Crystal, Space group, System, Theory, Net spin on all the Mg atoms [electrons], Net spin on all the N atoms [electrons], Net spin on all the O atoms [electrons]
MgO, Fm-3m, "N on O's site next to N on O's site, charge -1, spin 1/2, about D2h symmetry", DD-PBE0 on HSE06 geometries, 0.04, 0.91, 0.05